First-principles data

HSE06 hybrid DFT predicts that the niobium–scandium complex (Nb(Zr)–Sc(Zr)) in monoclinic ZrO₂ [P2₁/c] (charge +1, spin 1/2, about C1 symmetry, nucleus: Zr with 7 O at 2.06 to 2.26 Å, 2.26 Å from the atom with the most spin) (remark: a lower, rearranged state exists; the isotropic part is numerically unsure by about 3 MHz; the isotropic part lacks core polarization) has a ⁹¹Zr isotropic hyperfine coupling constant of 10.0 MHz.